Simulation summary

r²SCAN+rVV10 predicts that GaSiS3 (space group P-31m) (at 300 K) has a lattice thermal conductivity within one 100 nm grain (a) of 3.1 W/(m K), a lattice thermal conductivity within one 100 nm grain (b) of 3.1 W/(m K) and a lattice thermal conductivity within one 100 nm grain (c) of 0.82 W/(m K). r²SCAN predicts that LaPtSbO$_{6}$ (space group P312, #149) (T = 300 K) has a lattice thermal conductivity within one 100 nm grain (a) of 6.6 W/(m K), a lattice thermal conductivity within one 100 nm grain (b) of 6.6 W/(m K) and a lattice thermal conductivity within one 100 nm grain (c) of 4.2 W/(m K). r²SCAN predicts that EuOF (space group R$\bar{3}$m, #166) (T = 600 K) has a lattice thermal conductivity within one 100 nm grain (a) of 3.5 W/(m K), a lattice thermal conductivity within one 100 nm grain (b) of 3.5 W/(m K) and a lattice thermal conductivity within one 100 nm grain (c) of 2.3 W/(m K). r²SCAN predicts that AgNb$_{3}$O$_{8}$ (space group Ibam, #72) (T = 300 K) has a lattice thermal conductivity within one 100 nm grain (a) of 2.2 W/(m K), a lattice thermal conductivity within one 100 nm grain (b) of 2.0 W/(m K) and a lattice thermal conductivity within one 100 nm grain (c) of 1.9 W/(m K). r²SCAN+rVV10 predicts that Pb2PdCl6 (space group P21/c) (at 300 K) has a lattice thermal conductivity within one 100 nm grain (a) of 0.58 W/(m K), a lattice thermal conductivity within one 100 nm grain (b) of 0.51 W/(m K) and a lattice thermal conductivity within one 100 nm grain (c) of 0.53 W/(m K). r²SCAN gives AgCd$_{2}$GaO$_{4}$ (space group I$\bar{4}$2m, #121) (T = 300 K) a lattice thermal conductivity within one 100 nm grain (a) of 1.2 W/(m K), a lattice thermal conductivity within one 100 nm grain (b) of 1.2 W/(m K) and a lattice thermal conductivity within one 100 nm grain (c) of 1.0 W/(m K). r²SCAN+rVV10 predicts that NiGa2Se4 (space group P-3m1) (at 300 K) has a lattice thermal conductivity within one 100 nm grain (a) of 8.6 W/(m K), a lattice thermal conductivity within one 100 nm grain (b) of 8.6 W/(m K) and a lattice thermal conductivity within one 100 nm grain (c) of 0.61 W/(m K). r²SCAN gives PbZrO$_{3}$ (space group P2$_{1}$/c, #14) (T = 300 K) a lattice thermal conductivity within one 100 nm grain (a) of 1.8 W/(m K), a lattice thermal conductivity within one 100 nm grain (b) of 2.4 W/(m K) and a lattice thermal conductivity within one 100 nm grain (c) of 2.2 W/(m K). r²SCAN predicts that Ag$_{2}$Cr$_{2}$GeS$_{6}$ (space group C2/m, #12) (T = 300 K) has a lattice thermal conductivity within one 100 nm grain (a) of 4.1 W/(m K), a lattice thermal conductivity within one 100 nm grain (b) of 3.6 W/(m K) and a lattice thermal conductivity within one 100 nm grain (c) of 2.9 W/(m K). r²SCAN predicts that Bi$_{2}$Mg$_{4}$O$_{9}$ (space group P$\bar{3}$c1, #165) (T = 300 K) has a lattice thermal conductivity within one 100 nm grain (a) of 4.2 W/(m K), a lattice thermal conductivity within one 100 nm grain (b) of 4.2 W/(m K) and a lattice thermal conductivity within one 100 nm grain (c) of 4.0 W/(m K). r²SCAN gives MgZnGe$_{2}$O$_{6}$ (space group C2/c, #15) (T = 600 K) a lattice thermal conductivity within one 100 nm grain (a) of 2.2 W/(m K), a lattice thermal conductivity within one 100 nm grain (b) of 1.8 W/(m K) and a lattice thermal conductivity within one 100 nm grain (c) of 3.0 W/(m K). r²SCAN gives CaSnS$_{3}$ (space group R$\bar{3}$, #148) (T = 600 K) a lattice thermal conductivity within one 100 nm grain (a) of 1.6 W/(m K), a lattice thermal conductivity within one 100 nm grain (b) of 1.6 W/(m K) and a lattice thermal conductivity within one 100 nm grain (c) of 1.4 W/(m K).